Q: What does r2SCAN give for Zn2HgSTeSe (Cm) (remark: doubtful: it includes the strain energy of another functional's geometry)?
A: The enthalpy of mixing ΔH_mix from the P3m1 end members HgZn2SSe2 and HgZn2STe2 is 4.881 meV per atom.